Relaxed structures from a DFT study of interstitial H near the interface of Al2O3 on Al0.25Ga0.75N(0001)

They can include metastable forms and reference structures, such as a clean host or a free molecule. Learned potentials proposed many of the starting structures, and made any amorphous part.

A periodic cell (Al71Ga56H5N75O79, net moment 1 μB), relaxed in r2SCAN:
286
Lattice="11.4785 0 0 -0.4415 11.47 0 -0.3357 -0.4538 23.5157" pbc="T T T"
N 3.497 0.876 0.005
N 5.583 3.17 0.03
N 8.723 2.392 0.14
N 2.539 3.983 0.099
N 10.943 4.784 0.084
N 7.851 5.487 0.054
N 0.804 10.084 0.053
N 0.357 1.674 0.185
N 4.726 6.278 0.178
N 6.926 8.589 0.174
N 3.957 9.33 0.23
N 6.54 0.159 0.307
N 1.741 7.073 0.262
N 10.045 7.839 0.318
N 9.115 10.916 0.321
Al 5.177 1.451 0.719
Ga 2.184 2.165 0.707
Ga 10.475 2.999 0.735
Ga 7.353 3.714 0.679
Ga 2.569 10.614 0.749
Ga 4.326 4.457 0.753
Ga 1.218 5.229 0.757
Ga 9.578 5.993 0.798
Ga 6.55 6.757 0.765
Al 3.508 7.57 0.801
Ga 0.356 8.348 0.839
Al 5.671 9.832 0.848
Ga 10.957 11.332 0.8
Al 8.285 0.714 0.873
Ga 8.67 9.088 0.893
N 5.17 1.385 2.664
N 2.151 2.142 2.683
N 10.513 2.961 2.691
N 7.399 3.723 2.68
N 4.315 4.483 2.718
N 1.236 5.265 2.696
N 6.544 6.794 2.72
N 3.432 7.558 2.675
N 5.663 9.888 2.736
N 2.549 10.652 2.712
N 10.946 11.361 2.742
N 8.238 0.679 2.752
N 9.621 6.01 2.754
N 0.4 8.293 2.794
N 8.728 9.088 2.808
Al 1.704 7.019 3.242
Al 6.502 0.178 3.332
Al 3.444 0.913 3.329
Ga 0.361 1.688 3.346
Ga 8.734 2.47 3.345
Ga 5.64 3.185 3.312
Ga 2.545 3.939 3.323
Ga 4.783 6.28 3.333
Ga 3.871 9.352 3.327
Ga 10.956 4.739 3.358
Ga 7.845 5.496 3.353
Ga 10.068 7.803 3.388
Ga 6.955 8.577 3.399
Ga 0.805 10.109 3.403
Ga 9.161 10.888 3.389
H 2.789 5.947 4.67
N 2.096 6.621 5.036
N 6.519 0.174 5.234
N 3.413 0.864 5.247
N 0.305 1.731 5.306
N 8.783 2.473 5.307
N 5.658 3.197 5.272
N 2.562 3.897 5.294
N 10.927 4.704 5.326
N 7.838 5.535 5.309
N 4.867 6.291 5.305
N 9.982 7.854 5.332
N 3.834 9.381 5.285
N 0.8 10.168 5.344
N 9.158 10.845 5.344
N 6.976 8.565 5.352
Ga 8.276 0.684 5.923
Ga 5.173 1.419 5.896
Ga 2.103 2.143 5.943
Al 10.497 2.958 5.942
Ga 7.422 3.731 5.912
Ga 4.341 4.481 5.888
Ga 9.621 6.037 5.923
Al 6.568 6.797 5.909
Ga 3.515 7.592 5.934
Al 8.706 9.101 5.935
Ga 5.627 9.871 5.909
Al 2.536 10.614 5.927
Ga 11.367 -0.06 5.964
Ga 1.211 5.163 5.973
Ga 0.287 8.376 6
N 5.155 1.445 7.85
N 4.269 4.493 7.828
N 6.536 6.809 7.8
N 8.734 9.108 7.832
N 2.556 10.606 7.831
N -0.073 -0.035 7.925
N 8.278 0.71 7.885
N 2.054 2.223 7.925
N 10.493 2.913 7.856
N 7.437 3.701 7.869
N 1.247 5.226 7.927
N 9.616 6.02 7.868
N 3.427 7.625 7.867
N 5.572 9.877 7.861
N 0.304 8.356 7.964
Ga 5.629 3.233 8.438
Ga 4.76 6.295 8.412
Ga 6.95 8.622 8.445
Ga 6.496 0.193 8.501
Ga 3.393 0.921 8.514
Al 0.324 1.698 8.546
Al 8.745 2.451 8.464
Al 2.574 3.965 8.478
Ga 10.897 4.725 8.513
Ga 7.839 5.522 8.47
Ga 1.655 7.072 8.489
Ga 10.025 7.801 8.535
Al 3.846 9.384 8.478
Ga 9.185 10.89 8.509
Ga 0.795 10.124 8.565
N 8.775 2.468 10.349
N 4.764 6.281 10.331
N 5.602 3.271 10.375
N 2.651 3.982 10.387
N 7.808 5.536 10.42
N 6.929 8.7 10.379
N 3.848 9.417 10.373
N 6.455 0.206 10.465
N 3.365 0.893 10.486
N 0.299 1.688 10.497
N 10.873 4.7 10.482
N 1.687 7.034 10.472
N 10.043 7.76 10.478
N 0.846 10.061 10.526
N 9.207 10.887 10.457
Ga 7.403 3.716 10.919
Ga 1.234 5.206 10.886
Ga 5.121 1.516 11.032
Al 10.455 2.934 11.049
Al 4.382 4.564 10.984
Ga 6.499 6.865 10.96
Ga 3.488 7.597 10.973
Ga 8.735 9.113 11.016
Al 5.589 9.908 10.991
Ga 8.272 0.688 11.069
Ga 2.081 2.233 11.067
Ga 0.332 8.262 11.141
Al 2.55 10.605 11.123
Ga -0.069 -0.175 11.199
Ga 9.534 6.008 11.184
H 8.294 0.697 12.602
O 4.744 4.765 12.743
O 1.169 4.997 12.717
O 6.6 7.337 12.728
O 5.34 9.9 12.732
O 7.339 3.367 12.753
O 3.872 7.473 12.777
O 9.06 8.964 12.837
O 4.735 2.027 12.852
O 10.408 2.979 12.874
O 2.594 10.788 12.918
O 1.871 2.43 12.988
O 9.001 6.101 13.015
O 0.233 7.88 13.048
O -0.253 10.733 13.002
Al 5.694 3.391 13.625
Al 8.157 7.64 13.563
Al 8.763 2.848 13.75
Al 0.515 3.572 13.67
Al 5.322 8.283 13.697
Al 3.987 6.026 13.801
Al 0.838 6.378 13.781
Al 4.174 10.728 13.834
Al 3.318 2.175 13.989
Al 10.574 9.192 13.953
Al 1.143 11.16 14.192
O 8.691 1.277 14.622
O -0.359 5.347 14.594
O 2.405 6.171 14.654
O 5.547 0.397 14.816
O 4.144 3.554 14.839
Al 9.337 5.697 14.799
O 6.966 8.554 14.76
O 5.103 6.764 14.917
O 4.245 9.297 14.866
O 3.096 0.702 15.004
O 9.606 7.596 14.989
O 0.441 0.805 15.062
O 6.686 2.911 15.086
O 9.032 3.945 15.058
O 0.756 9.652 15.123
O 9.479 10.189 15.129
Al 10.17 0.444 15.259
Al 7.046 1.084 15.436
O 0.868 3.355 15.402
O 7.527 5.846 15.523
Al 8.003 9.54 15.849
Al 6.511 7.226 16.012
Al 7.5 4.134 16.182
Al -0.11 4.739 16.329
Al 4.511 0.757 16.353
Al 2.356 6.353 16.423
O 7.266 11.009 16.411
Al 0.557 1.928 16.552
Al 4.353 3.87 16.583
Al 4.033 9.028 16.557
O 2.517 8.101 16.736
O 10.311 1.28 16.782
O 9.751 5.688 16.816
Al 0.995 9.118 16.773
O 0.74 6.142 16.88
Al 9.653 7.471 16.907
O 6.15 1.342 17.038
O 7.99 8.164 16.984
O 3.817 2.274 17.126
O 5.933 4.426 17.227
O 5.312 7.942 17.22
O 3.272 5.121 17.291
O 10.813 8.777 17.298
O 3.955 10.661 17.292
O -0.205 3.41 17.548
O 8.489 3.7 17.667
Al 7.161 0.292 17.934
O 1.511 1.325 17.991
Al 9.61 2.383 17.952
O 1.574 9.809 18.36
Al 9.081 5.246 18.554
O 8.485 1.108 18.654
Al 3.277 2.234 18.808
O 9.73 7.114 18.861
Al 5.071 7.578 18.942
Al 10.279 9.206 18.972
Al 1.524 -0.083 19.097
Al 5.894 4.542 19.051
O 5.902 10.702 19.084
O 2.11 3.589 19.204
Al 2.925 5.22 19.236
O 8.683 10.019 19.197
Al 4.086 10.57 19.208
O -0.629 10.92 19.179
Al 0.283 3.354 19.327
O 4.651 5.915 19.308
O 3.746 8.728 19.258
O 1.689 6.561 19.354
O 3.401 0.524 19.46
O 10.559 2.057 19.477
O 4.795 3.182 19.52
O 10.643 4.835 19.5
Al 1.948 8.365 19.517
Al 9.848 0.387 19.558
O 7.531 5.128 19.566
Al -0.177 6.572 19.687
Al 7.11 9.599 19.713
O 6.503 8.004 19.796
O 0.123 8.428 19.947
O 1.585 -0.347 21.014
O 6.708 1.966 21.209
O 0.548 3.514 21.207
O 3.042 5.032 21.163
O 3.989 10.529 21.178
O 9.294 0.519 21.284
O 2.051 8.585 21.337
O 3.409 2.194 21.414
Al 5.228 2.837 21.407
O 5.798 4.661 21.403
Al 3.185 0.37 21.542
O 8.924 3.752 21.451
Al 7.592 5.039 21.503
O 10.822 6.285 21.451
O 7.232 9.671 21.485
O 8.021 6.836 21.597
O 4.825 7.551 21.582
O 10.018 9.191 21.61
Al 0.474 9.513 21.618
Al 2.241 3.543 21.735
Al 10.585 4.454 21.681
Al 6.627 7.986 21.745
Al 8.327 2.025 21.758
Al 4.474 5.801 21.826
Al 3.677 8.92 21.884
Al 9.63 7.453 22.007
Al 8.744 10.388 22.019
H 0.013 1.195 22.678
H 6.233 -0.309 22.797
H 1.359 6.651 22.757

A periodic cell (Al71Ga56H5N75O79, net moment 1 μB), relaxed in r2SCAN:
286
Lattice="11.4785 0 0 -0.4415 11.47 0 -0.3357 -0.4538 23.5157" pbc="T T T"
N 0.323 1.675 0.125
N 8.715 2.396 0.134
N 2.525 3.998 0.09
N 10.92 4.794 0.055
N 7.836 5.494 0.055
N 0.8 10.097 0.051
N 4.714 6.305 0.153
N 1.74 7.112 0.216
N 6.92 8.594 0.177
N 3.952 9.33 0.244
N 6.537 0.16 0.307
N 10.04 7.845 0.32
N 9.109 10.92 0.324
Ga 2.161 2.131 0.598
Al 5.173 1.453 0.7
Ga 10.47 3.01 0.72
Ga 7.348 3.717 0.675
Ga 4.356 4.473 0.673
Ga 1.185 5.295 0.687
Ga 2.566 10.621 0.747
Ga 9.565 6 0.796
Ga 6.534 6.764 0.768
Al 3.487 7.573 0.821
Ga 0.354 8.359 0.842
Ga 10.951 11.343 0.796
Al 8.28 0.719 0.873
Ga 8.665 9.091 0.895
Al 5.666 9.836 0.854
N 2.132 2.088 2.552
N 4.361 4.5 2.619
N 1.191 5.355 2.629
N 5.163 1.394 2.654
N 10.518 2.973 2.683
N 7.393 3.721 2.678
N 6.513 6.799 2.728
N 3.392 7.55 2.714
N 5.656 9.893 2.742
N 2.553 10.659 2.712
N 10.94 11.375 2.742
N 8.234 0.685 2.753
N 9.604 6.01 2.754
N 0.39 8.312 2.785
N 8.719 9.089 2.812
Ga 2.528 3.96 2.951
Al 6.494 0.187 3.332
Al 3.43 0.934 3.307
Ga 0.376 1.706 3.332
Ga 8.737 2.477 3.342
Ga 5.624 3.196 3.303
Ga 7.824 5.5 3.346
Ga 4.741 6.269 3.335
Ga 3.865 9.355 3.338
Ga 10.963 4.75 3.358
Al 1.675 7.037 3.352
Ga 10.065 7.804 3.372
Ga 6.946 8.577 3.398
Ga 0.804 10.119 3.385
Ga 9.158 10.892 3.384
H 2.454 3.936 4.723
N 6.51 0.184 5.236
N 3.389 0.902 5.245
N 0.321 1.723 5.307
N 8.79 2.478 5.307
N 5.635 3.22 5.273
N 10.935 4.711 5.334
N 7.804 5.542 5.306
N 4.79 6.304 5.304
N 1.656 7.021 5.266
N 10.031 7.837 5.328
N 3.834 9.377 5.294
N 0.822 10.128 5.337
N 9.164 10.838 5.34
N 6.984 8.562 5.352
N 2.538 3.978 5.781
Ga 8.28 0.682 5.92
Ga 5.164 1.434 5.901
Al 10.512 2.96 5.948
Ga 7.418 3.729 5.913
Ga 9.597 6.024 5.915
Al 6.527 6.808 5.905
Ga 3.421 7.571 5.917
Ga 0.343 8.33 5.931
Al 8.73 9.085 5.925
Ga 5.627 9.868 5.91
Al 2.55 10.626 5.919
Ga 11.379 -0.084 5.955
Ga 4.379 4.523 5.981
Ga 2.075 2.115 6.053
Ga 1.163 5.309 6.061
N 6.533 6.811 7.795
N 8.753 9.096 7.823
N 2.569 10.603 7.825
N -0.064 -0.051 7.919
N 8.284 0.706 7.882
N 5.157 1.447 7.857
N 10.505 2.904 7.866
N 7.446 3.695 7.87
N 4.311 4.506 7.91
N 9.613 6.011 7.862
N 3.429 7.618 7.874
N 0.347 8.32 7.885
N 5.584 9.874 7.861
N 2.05 2.188 8.008
N 1.223 5.252 8.017
Ga 4.768 6.314 8.447
Ga 6.964 8.619 8.441
Ga 6.502 0.191 8.501
Ga 3.406 0.903 8.548
Al 8.753 2.446 8.466
Ga 5.647 3.226 8.472
Al 2.575 3.968 8.48
Ga 10.885 4.72 8.543
Ga 7.836 5.523 8.469
Ga 1.676 7.074 8.546
Ga 10.057 7.792 8.507
Al 3.856 9.374 8.473
Ga 0.806 10.099 8.538
Ga 9.191 10.88 8.499
Al 0.318 1.677 8.579
N 8.78 2.463 10.354
N 5.614 3.263 10.403
N 2.656 3.979 10.402
N 7.813 5.536 10.42
N 4.771 6.289 10.359
N 6.94 8.696 10.376
N 3.856 9.414 10.373
N 9.215 10.88 10.447
N 6.464 0.201 10.465
N 3.378 0.883 10.511
N 0.296 1.677 10.521
N 10.867 4.693 10.507
N 1.696 7.039 10.512
N 10.063 7.758 10.457
N 0.851 10.048 10.507
Ga 7.414 3.715 10.931
Ga 1.237 5.2 10.893
Al 4.387 4.562 10.991
Ga 6.508 6.865 10.97
Ga 3.497 7.603 10.997
Ga 8.748 9.105 11.004
Al 5.598 9.905 10.993
Ga 8.281 0.679 11.068
Ga 5.133 1.508 11.052
Ga 2.087 2.229 11.072
Al 10.455 2.926 11.067
Al 2.554 10.594 11.127
Ga -0.063 -0.186 11.195
Ga 9.539 6.01 11.185
Ga 0.337 8.262 11.158
H 8.31 0.681 12.602
O 1.169 4.99 12.726
O 6.604 7.341 12.734
O 5.342 9.901 12.734
O 7.348 3.37 12.764
O 4.75 4.766 12.752
O 3.875 7.48 12.797
O 9.07 8.96 12.827
O 4.742 2.026 12.867
O 10.41 2.972 12.889
O 2.593 10.774 12.923
O 1.875 2.424 12.996
O 9.004 6.106 13.014
O -0.245 10.725 12.996
O 0.232 7.877 13.057
Al 5.698 3.395 13.632
Al 8.162 7.646 13.564
Al 0.522 3.563 13.673
Al 5.327 8.285 13.705
Al 8.768 2.85 13.762
Al 3.992 6.025 13.811
Al 0.84 6.373 13.785
Al 4.175 10.726 13.837
Al 3.322 2.175 13.996
Al 10.576 9.191 13.954
Al 1.145 11.159 14.19
O 8.689 1.278 14.627
O -0.361 5.353 14.601
O 2.406 6.168 14.659
O 5.547 0.397 14.82
O 4.144 3.557 14.845
Al 9.337 5.7 14.8
O 6.968 8.559 14.762
O 5.108 6.764 14.926
O 4.25 9.3 14.872
O 3.097 0.7 15.005
O 9.603 7.6 14.99
O 0.44 0.804 15.059
O 6.686 2.914 15.094
O 9.035 3.948 15.068
O 0.753 9.653 15.123
O 9.477 10.192 15.124
Al 10.168 0.445 15.26
Al 7.045 1.086 15.44
O 0.87 3.357 15.406
O 7.53 5.849 15.525
Al 8.003 9.545 15.851
Al 6.514 7.229 16.016
Al 7.5 4.138 16.187
Al -0.113 4.741 16.331
Al 4.511 0.758 16.355
Al 2.355 6.354 16.426
O 7.268 11.013 16.414
Al 0.556 1.929 16.551
Al 4.354 3.872 16.587
Al 4.033 9.027 16.561
O 2.515 8.102 16.733
O 10.311 1.283 16.782
O 9.75 5.693 16.821
Al 0.994 9.119 16.771
O 0.741 6.139 16.889
Al 9.652 7.475 16.907
O 6.148 1.344 17.042
O 7.991 8.169 16.986
O 3.815 2.276 17.127
O 5.932 4.433 17.23
O 5.315 7.945 17.223
O 3.273 5.125 17.296
O 10.812 8.779 17.296
O 3.954 10.663 17.293
O -0.21 3.413 17.549
O 8.486 3.704 17.672
Al 7.16 0.295 17.936
O 1.511 1.329 17.992
Al 9.608 2.386 17.952
O 1.573 9.813 18.355
Al 9.076 5.252 18.554
O 8.485 1.111 18.652
Al 3.274 2.239 18.809
O 9.729 7.122 18.862
Al 5.072 7.584 18.944
Al 10.276 9.208 18.97
Al 1.519 -0.082 19.092
Al 5.892 4.55 19.053
O 5.903 10.702 19.081
O 2.106 3.594 19.203
Al 2.92 5.227 19.23
O 3.742 8.729 19.244
O 8.681 10.022 19.197
Al 4.089 10.567 19.203
O -0.633 10.923 19.17
Al 0.281 3.356 19.324
O 4.647 5.923 19.316
O 1.685 6.568 19.353
O 3.405 0.526 19.46
O 10.557 2.059 19.478
O 4.791 3.19 19.515
O 10.635 4.838 19.505
Al 1.948 8.372 19.516
Al 9.845 0.388 19.556
O 7.526 5.141 19.563
Al -0.179 6.581 19.686
Al 7.11 9.601 19.712
O 6.508 8.006 19.794
O 0.123 8.436 19.947
O 1.584 -0.345 21.001
O 6.705 1.962 21.181
O 0.539 3.521 21.201
O 3.034 5.043 21.154
O 3.995 10.523 21.166
O 9.291 0.522 21.282
O 2.051 8.593 21.337
O 3.396 2.203 21.399
Al 5.229 2.836 21.394
O 8.906 3.755 21.44
O 5.791 4.668 21.396
O 10.814 6.294 21.445
Al 3.193 0.369 21.51
Al 7.582 5.048 21.503
O 7.229 9.677 21.485
O 8.016 6.842 21.601
O 4.825 7.571 21.572
O 10.015 9.197 21.611
Al 0.472 9.521 21.616
Al 8.317 2.027 21.749
Al 2.233 3.555 21.717
Al 10.567 4.462 21.652
Al 6.625 7.995 21.747
Al 4.469 5.822 21.8
Al 3.673 8.927 21.895
Al 9.626 7.46 22.008
Al 8.741 10.393 22.021
H -0.076 1.182 22.621
H 1.385 6.732 22.713
H 6.234 -0.315 22.796
N 3.173 0.412 23.477
N 5.254 2.707 23.503

A periodic cell (Al71Ga56H5N75O79, charge +1), relaxed in HSE06:
286
Lattice="11.4785 0 0 -0.4415 11.47 0 -0.3357 -0.4538 23.5157" pbc="T T T"
N 3.482 0.889 0.011
N 5.593 3.141 0.017
N 8.717 2.393 0.147
N 2.497 3.978 0.077
N 10.944 4.787 0.106
N 7.864 5.477 0.058
N 0.791 10.091 0.064
N 0.34 1.675 0.196
N 1.69 7.078 0.23
N 6.926 8.608 0.17
N 3.938 9.358 0.219
N 6.534 0.153 0.314
N 4.7 6.286 0.317
N 10.024 7.842 0.324
N 9.108 10.922 0.324
Al 5.171 1.433 0.721
Ga 2.159 2.163 0.712
Ga 10.467 3.001 0.746
Ga 7.351 3.707 0.679
Ga 4.282 4.34 0.677
Ga 6.642 6.789 0.717
Ga 2.549 10.637 0.749
Ga 1.21 5.246 0.784
Ga 9.585 5.993 0.808
Al 3.396 7.65 0.751
Ga 0.329 8.358 0.849
Al 5.657 9.835 0.85
Ga 10.945 11.338 0.806
Al 8.278 0.716 0.878
Ga 8.669 9.106 0.899
Ga 4.722 6.251 2.579
N 5.164 1.384 2.668
N 2.141 2.163 2.692
N 10.506 2.967 2.702
N 7.387 3.724 2.683
N 4.289 4.424 2.658
N 1.235 5.3 2.742
N 6.532 6.796 2.699
N 3.357 7.579 2.658
N 5.649 9.879 2.74
N 2.544 10.662 2.715
N 10.938 11.365 2.749
N 8.232 0.678 2.758
N 9.599 6.01 2.765
N 0.383 8.302 2.79
N 8.709 9.084 2.817
Al 6.496 0.176 3.336
Al 3.433 0.927 3.332
Ga 5.639 3.178 3.315
Ga 2.526 3.966 3.34
Ga 3.862 9.367 3.342
Ga 0.353 1.692 3.353
Ga 8.728 2.47 3.353
Ga 10.941 4.742 3.377
Ga 7.824 5.49 3.365
Al 1.667 7.037 3.369
Ga 10.057 7.803 3.385
Ga 6.939 8.579 3.412
Ga 0.8 10.113 3.396
Ga 9.154 10.887 3.395
H 4.873 6.426 4.531
N 6.517 0.173 5.237
N 3.401 0.898 5.25
N 0.309 1.722 5.309
N 8.777 2.479 5.311
N 5.64 3.217 5.271
N 2.546 3.979 5.288
N 10.931 4.706 5.336
N 7.808 5.549 5.317
N 1.67 7.036 5.268
N 10.032 7.837 5.334
N 3.835 9.381 5.292
N 0.823 10.126 5.341
N 9.17 10.84 5.345
N 6.987 8.558 5.36
N 4.806 6.331 5.531
Ga 8.283 0.68 5.928
Ga 5.174 1.423 5.901
Ga 2.091 2.189 5.946
Al 10.502 2.957 5.948
Ga 7.414 3.733 5.925
Ga 4.308 4.463 5.925
Ga 9.613 6.024 5.928
Ga 0.341 8.33 5.94
Al 8.739 9.092 5.937
Ga 5.629 9.868 5.924
Al 2.547 10.636 5.925
Ga 11.387 -0.08 5.964
Ga 1.223 5.253 5.956
Al 6.595 6.824 5.993
Ga 3.384 7.623 5.976
N 5.162 1.449 7.849
N 8.756 9.102 7.83
N 2.57 10.609 7.824
N -0.054 -0.049 7.919
N 8.286 0.707 7.883
N 2.06 2.232 7.92
N 10.5 2.907 7.857
N 7.439 3.703 7.873
N 4.272 4.495 7.85
N 1.256 5.229 7.927
N 9.624 6.012 7.867
N 6.553 6.814 7.851
N 3.428 7.63 7.904
N 0.35 8.316 7.886
N 5.586 9.876 7.867
Ga 4.763 6.302 8.44
Ga 6.503 0.196 8.507
Ga 3.397 0.925 8.513
Al 0.332 1.691 8.546
Al 8.752 2.45 8.464
Ga 5.632 3.233 8.455
Al 2.572 3.971 8.494
Ga 10.912 4.718 8.512
Ga 7.857 5.517 8.496
Ga 1.672 7.054 8.53
Ga 10.06 7.796 8.514
Ga 6.97 8.633 8.467
Al 3.858 9.389 8.49
Ga 0.811 10.097 8.541
Ga 9.199 10.89 8.506
N 8.78 2.473 10.345
N 5.607 3.272 10.384
N 2.653 3.982 10.399
N 7.817 5.535 10.434
N 4.771 6.281 10.351
N 6.943 8.706 10.391
N 3.858 9.42 10.379
N 9.219 10.887 10.45
N 6.464 0.21 10.466
N 3.369 0.895 10.479
N 0.306 1.684 10.495
N 10.88 4.701 10.48
N 1.694 7.03 10.495
N 10.064 7.763 10.458
N 0.853 10.046 10.504
Ga 7.409 3.715 10.929
Ga 1.236 5.201 10.905
Ga 5.125 1.515 11.033
Al 10.46 2.934 11.046
Al 4.386 4.562 10.998
Ga 6.509 6.868 10.972
Ga 3.497 7.602 10.984
Ga 8.754 9.113 11.012
Al 5.598 9.914 11
Ga 8.286 0.691 11.061
Ga 2.086 2.231 11.072
Al 2.554 10.606 11.117
Ga -0.056 -0.181 11.189
Ga 9.545 6.013 11.183
Ga 0.341 8.26 11.156
H 8.324 0.717 12.6
O 1.157 4.99 12.731
O 6.608 7.35 12.734
O 5.337 9.91 12.736
O 4.738 2.022 12.847
O 7.338 3.363 12.756
O 4.741 4.763 12.761
O 3.882 7.481 12.782
O 9.078 8.962 12.831
O 10.408 2.979 12.872
O 2.593 10.794 12.91
O 1.877 2.425 12.992
O 9.01 6.117 13.012
O -0.236 10.731 12.994
O 0.239 7.877 13.055
Al 5.692 3.382 13.63
Al 8.166 7.651 13.566
Al 0.515 3.558 13.671
Al 5.329 8.296 13.699
Al 8.761 2.849 13.753
Al 3.998 6.041 13.806
Al 0.839 6.374 13.793
Al 4.167 10.736 13.835
Al 3.326 2.157 13.985
Al 10.583 9.198 13.952
Al 1.143 11.155 14.196
O 8.697 1.28 14.627
O -0.363 5.366 14.609
O 2.413 6.17 14.659
O 5.548 0.401 14.817
O 4.15 3.523 14.846
Al 9.335 5.708 14.797
O 6.971 8.565 14.759
O 5.108 6.782 14.921
O 4.244 9.306 14.865
O 3.104 0.685 14.999
O 9.593 7.604 14.995
O 0.447 0.799 15.077
O 6.697 2.91 15.084
O 9.029 3.957 15.053
O 0.752 9.648 15.128
O 9.486 10.196 15.123
Al 10.173 0.448 15.266
Al 7.049 1.084 15.433
O 0.841 3.355 15.405
O 7.528 5.856 15.535
Al 8.014 9.545 15.842
Al 6.516 7.242 16.008
Al 7.506 4.14 16.174
Al -0.119 4.745 16.333
Al 4.518 0.751 16.352
Al 2.356 6.343 16.429
O 7.276 11.013 16.405
Al 4.029 9.026 16.549
Al 0.549 1.936 16.561
Al 4.347 3.854 16.583
O 2.518 8.095 16.744
O 10.314 1.289 16.786
O 9.747 5.691 16.826
Al 0.99 9.105 16.775
O 0.744 6.138 16.89
Al 9.641 7.472 16.908
O 6.15 1.334 17.033
O 7.986 8.178 16.987
O 3.815 2.262 17.137
O 5.926 4.419 17.214
O 5.309 7.95 17.225
O 3.263 5.102 17.302
O 10.809 8.769 17.305
O 3.949 10.655 17.298
O -0.203 3.417 17.56
O 8.484 3.706 17.67
Al 7.162 0.286 17.924
O 1.509 1.348 18.02
Al 9.603 2.386 17.953
O 1.565 9.805 18.365
O 8.483 1.101 18.648
Al 9.075 5.245 18.556
Al 3.245 2.229 18.805
O 9.716 7.111 18.87
Al 5.056 7.582 18.937
Al 5.882 4.548 19.018
Al 10.277 9.21 18.972
Al 1.517 -0.085 19.103
O 5.898 10.704 19.08
Al 2.929 5.227 19.248
O 8.682 10.016 19.223
Al 4.08 10.572 19.202
O -0.636 10.924 19.182
Al 0.265 3.358 19.336
O 2.108 3.594 19.265
O 4.649 5.919 19.302
O 3.738 8.728 19.294
O 1.681 6.56 19.372
O 3.392 0.525 19.47
O 10.542 2.063 19.481
O 4.785 3.206 19.529
O 10.629 4.839 19.509
Al 1.934 8.365 19.525
Al 9.84 0.39 19.56
O 7.507 5.115 19.576
Al -0.192 6.572 19.69
Al 7.102 9.607 19.718
O 6.468 8.021 19.821
O 0.11 8.427 19.956
O 1.578 -0.346 21.02
O 6.714 2.005 21.203
O 0.521 3.515 21.215
O 3.042 5.051 21.208
O 3.987 10.542 21.182
O 9.286 0.524 21.289
O 2.036 8.59 21.346
O 3.408 2.2 21.422
Al 5.223 2.848 21.382
Al 3.179 0.375 21.535
O 8.92 3.762 21.47
O 5.775 4.679 21.478
Al 7.578 5.034 21.494
O 10.803 6.286 21.459
O 7.224 9.676 21.491
O 8 6.834 21.606
O 4.81 7.535 21.641
O 10.012 9.191 21.628
Al 0.462 9.518 21.622
Al 2.221 3.543 21.696
Al 10.573 4.463 21.694
Al 6.616 7.994 21.734
Al 8.326 2.033 21.76
Al 4.46 5.801 21.9
Al 3.666 8.932 21.861
Al 9.612 7.455 22.009
Al 8.738 10.392 22.016
H -0.004 1.199 22.692
H 1.272 6.638 22.73
H 6.229 -0.32 22.806
